{"formula": "ScGaAl2O6", "sg": "R3", "case": "neutral Sc vacancy, 40-atom cell, from the pure elements", "xc": "DFT (PBE)", "defect formation enthalpy ΔHf [eV]": 12.41}
{"formula": "YSc2In2N5", "sg": "I4mm", "xc": "PET-OMat-S (machine-learned potential)", "incompressibility [GPa]": 164}
{"formula": "ordered In0.4Ga0.6P0.2As0.8", "sg": "Cm, no. 8", "case": "neutral missing arsenic atom (site 4 of 4), 30 atoms/cell", "xc": "DFT (PBE)", "remark": "doubtful", "net μ_spin per cell [μ_B]": 0.012, "largest single-site spin moment (m_max) [μ_B]": 0.001}
{"formula": "ordered Mg0.5Zn0.5O", "sg": "Amm2, no. 38", "case": "boron-on-zinc substitution (site 3 of 3), 1 of 6 replaced", "xc": "PET-OMat-S (machine-learned potential)", "energy of substitution [eV]": 1.19}